Calculated properties

With SCAN+rVV10, we obtain for ZrK$_{2}$PoO$_{6}$ (space group Fm-3m, No. 225) a computed smallest direct gap of 0.953 eV.
With OFR2, we obtain for ZnHg$_{2}$MgTe$_{4}$ (space group P-4m2, No. 115) (-1% strain applied along the [001] axis) a computed smallest direct gap of 0.512 eV.
With N12-SX, we obtain for Bi$_{2}$CuAgO$_{2}$S$_{2}$ (space group P-4m2, No. 115) a computed smallest direct gap of 1.689 eV and a median energy of the optical transitions of 5.415 eV.
With HSE, we obtain for AlNaSe$_{2}$ (space group P-3m1, No. 164) a computed smallest direct gap of 3.259 eV and a hole mass (harmonic mean over directions) of 0.506 m_e.
Calculations on RuO$_{4}$ (space group C2/c, No. 15) (+1% isotropic strain within the (001) plane) with LDA yield a computed smallest direct gap of 2.170 eV.
With DD-r2SCANH, we obtain for ZnMgSSe (space group Pm, No. 6) (+1.6% equibiaxial strain in (001), other strain components zero) a computed smallest direct gap of 3.647 eV.
Calculations on PbGe$_{3}$O$_{8}$ (space group C2/m, No. 12) (+0.8% strain applied along the [010] axis) with BLYP (remark: doubtful: the gap is so narrow that the bands may be crossed or inverted) yield a computed smallest direct gap of 0.091 eV.
Calculations on Ca$_{3}$Sr$_{3}$As$_{4}$P$_{2}$ (space group P-62m, No. 189) with GGA-PBEsol (remark: doubtful: the gap is so narrow that the bands may be crossed or inverted) yield a computed smallest direct gap of 0.959 eV.
Calculations on Sc2CI2 (space group P-3m1) (-0.5% biaxial strain in the (0001) plane) with M06-SX yield a computed smallest direct gap of 2.171 eV.
With r2SCAN+rVV10, we obtain for C$_{5}$FeO$_{5}$ (space group C2/c, No. 15) (+2.4% equibiaxial strain in (100), other strain components zero) a computed smallest direct gap of 3.914 eV.
With HSE, we obtain for ScKSiSe$_{2}$S$_{2}$ (space group P2$_{1}$, No. 4) a computed smallest direct gap of 3.024 eV and a hole mass (harmonic mean over directions) of 1.250 m_e.
With HSE, we obtain for Pb3ZnS4 (space group P-43m) (on the lattice of Pb3ZnSe4) a computed smallest direct gap of 2.116 eV and a median energy of the optical transitions of 5.041 eV.
Calculations on C18H8N4O2 (space group C2/m) (-1% uniaxial strain along [100]) with DD-PBE0 yield a computed smallest direct gap of 3.667 eV.
In experiments on unstrained ZnS (6H, P63mc), the band gap is 3.84 eV. In experiments on unstrained ZnS (phase not stated), the hole mass is 0.57 m_e (average weighted mass). With HSE, we obtain for 6H-ZnS (+3% strain applied along the [11-20] axis) a computed smallest direct gap of 3.214 eV, a hole mass (harmonic mean over directions) of 0.441 m_e, an energy relative to the unstrained cell of 4.460 meV/atom and a uniaxial stress, positive in tension of 2.572 GPa.
With DSH, we obtain for SnGa$_{2}$ZnO$_{6}$ (space group R3, No. 146) a computed smallest direct gap of 4.856 eV.
Calculations on BiCaK (space group P4/nmm, No. 129) with HSE06@PBE yield a computed smallest direct gap of 1.639 eV.